Task: estimate the PBE+D3(BJ) result for a 2D form of tetradymite-type Sb₂SeTe₂ (layer count 3).
Answer: E_vac − E_CBM 4.39 eV

Q: What does PBE+SOC give for the (110) surface of cubic GaAs (4.0 Å thick film)?
A: The E_vac − E_CBM is 3.45 eV.
When the (110) surface of GaAs (F-43m) is measured, the electron affinity is 4.07 eV (single crystal, (110) face, photoelectric threshold minus gap).

Q: What does AM05 give for a (110) film of CsI (about 11 Å thick, with Rb for the outermost Cs)?
A: The E_vac − E_CBM is 1.24 eV.

Q: What does DFT-LDA give for a 2D form of MoSSe (P3̄m1) (layer count 4)?
A: The E_vac − E_CBM is 4.19 eV.

Task: estimate the DFT (PBE) result for the (001) surface of rutile TiO2 (P42/mnm) (5.9 Å film).
Answer: E_vac − E_CBM 4.13 eV
Experiment gives TiO2 (rutile, P42/mnm) an electron affinity of 4 eV (single crystal, vacuum-reduced n-type, derived using Au work function 4.9 eV, Au Schottky barrier height).

Task: estimate the DFT-LDA result for the (110) surface of Ga₂S₃ (Imm2) (13.7 Å thick film).
Answer: E_vac − E_CBM 4.43 eV

Q: What does DFT-LDA give for the (010) surface of TiSiO₄ (Cmmm) (12.7 Å thick film)?
A: The E_vac − E_CBM is 7.16 eV.

Q: What does r2SCAN meta-GGA give for the (100) surface of cassiterite (SnO₂) (11.9 Å thick film)?
A: The E_vac − E_CBM is 6.50 eV.
In experiments on SnO2 (P42/mnm), the electron affinity is 4.8 eV.

Q: What does DFT (PBE) give for the (111) surface of cuprite-type Ag₂O (8.3 Å thick film)?
A: The E_vac − E_CBM is 4.63 eV.

Q: What does r2SCAN meta-GGA give for the (010) surface of ordered Sc₀.₅Al₀.₅N (Pmmn) (8.7 Å thick film)?
A: The E_vac − E_CBM is 2.56 eV.

Task: estimate the vdW-DF2 result for the (11-20) surface of Ga2NP (P3m1) (7.1 Å film).
Answer: E_vac − E_CBM 4.57 eV

Task: estimate the r2SCAN meta-GGA result for the (112̄0) surface of In₂GaAsSb₂ (P3m1) (8.8 Å thick film).
Answer: E_vac − E_CBM 3.88 eV

Q: What does DFT (PBEsol) give for a film with its surfaces parallel to the (100) planes of ordered In₀.₅Ga₀.₅As (~12 Å slab cut parallel to the {11-20} planes of the hexagonal parent structure)?
A: The E_vac − E_CBM is 4.11 eV.

Task: estimate the PBE+D3(BJ) result for the (112̄0) surface of ordered Mg₀.₅Zn₀.₅O (P3m1) (8.2 Å thick film).
Answer: E_vac − E_CBM 3.63 eV

Q: What does DFT (PBE) give for the (010) surface of Na2MnCl4 (Pbam) (12.0 Å film)?
A: The E_vac − E_CBM is 3.61 eV.

Task: estimate the HSE06 hybrid DFT result for a 2D form of GeCrTe₃.
Answer: E_vac − E_CBM 4.19 eV

Task: estimate the HSE06@PBE result for the (110) surface of rutile GeO₂ (P4₂/mnm) (6.3 Å thick film).
Answer: E_vac − E_CBM 5.87 eV

Task: estimate the DFT-LDA result for the (100) surface of t-ZrO₂ (9.0 Å thick film).
Answer: E_vac − E_CBM 2.47 eV
As measured, ZrO2 (phase not stated) has an electron affinity of 2.5 eV.

Task: estimate the HSE06@PBE result for the (010) surface of GeSi3 (Pmc21) (13.4 Å film, hydrogen-capped).
Answer: E_vac − E_CBM 3.41 eV

Q: What does HSE06@PBE give for a 2D form of BiSbTe₂Se (R3m) (layer count 2) (remark: doubtful)?
A: The E_vac − E_CBM is 4.85 eV.

Task: estimate the PBE+D4 result for the (010) surface of Au₂S₃ (Fdd2) (3.5 Å thick film).
Answer: E_vac − E_CBM 3.76 eV

Task: estimate the optB88-vdW result for a film with its surfaces parallel to the (001) planes of Sr₂PdO₃ (thickness ≈ 13 Å, Ca substituted for the outermost Sr).
Answer: E_vac − E_CBM 3.13 eV

Task: estimate the revTPSS result for the (100) surface of GeSe₂ (Fdd2) (12.7 Å thick film).
Answer: E_vac − E_CBM 4.22 eV

Task: estimate the r2SCAN meta-GGA result for the (111) surface of C (Fd-3m) (18.5 Å film, hydrogen-capped).
Answer: E_vac − E_CBM 0.46 eV